DFT results

Calculations on YPt$_{2}$Zn$_{3}$ (P6/mmm, #191) with r²SCAN yield a Drude plasma energy ħΩ_p of 6.25 eV, an RMS Fermi velocity of 7.57 ×10⁵ m/s, a resistivity–mean free path product (ρλ) of 10.3 ×10⁻¹⁶ Ω m², an ω$_{p}$,min of 5.14 eV, a largest principal value of ω$_{p}$ of 8.01 eV and a ρλ product along the best axis of 6.92 ×10⁻¹⁶ Ω m². With r²SCAN, we obtain for Sc$_{5}$Rh$_{4}$Ga (P4/mmm, #123) a worst-axis ρ$_{0λ}$ of 23.3 ×10⁻¹⁶ Ω m². With r2SCAN+U, we obtain for AgCu$_{2}$SnF$_{8}$ (C2/m, #12) a Bader partial charge averaged over Ag sites of 0.81 e, a Bader partial charge averaged over Cu sites of 1.16 e, a Bader partial charge averaged over Sn sites of 2.82 e and a Bader partial charge averaged over F sites of -0.74 e. With r2SCAN+rVV10, we obtain for C$_{26}$H$_{22}$CuN$_{8}$O$_{12}$ (P$\bar{1}$, #2) a μ_Cu of 0.67 Bohr magnetons. Calculations on Rh$_{5}$Sn$_{3}$ (Pbam, #55) with r²SCAN yield a real permittivity ε′ at 633 nm of -5.0 and an Im(ε) at 633 nm of 25. With r²SCAN, we obtain for Sr$_{4}$InBi (Pmmn, #59) a density of states at the Fermi level of 0.11 per eV per atom. Calculations on Ca$_{8}$NiPd$_{2}$ (Cm, #8) with r²SCAN yield an occupation n_3d per Ni atom of 9.2, an occupied Ni 3d band centre relative to E$_{F}$ of -1.34 eV, an occupation n_4d per Pd atom of 9.7 and an occupied Pd 4d band centre relative to E$_{F}$ of -3.00 eV. Calculations on Pd$_{4}$Te (P$\bar{4}$2$_{1}$c, #114) with r²SCAN yield a bulk modulus B of 140 GPa.